First-principles data

With r²SCAN, we obtain for Tl2Ba2O5 (space group Pnma) a low-frequency dielectric constant of 19.8.
With r²SCAN, we obtain for CsLa(SeO4)2 (space group P21/c) a low-frequency dielectric constant of 8.3.
Calculations on AlCl3 (space group C2/m) with r2SCAN+rVV10 yield a low-frequency dielectric constant of 5.4.
With r²SCAN, we obtain for Li2MgF4 (space group Pbam) a low-frequency dielectric constant of 7.2.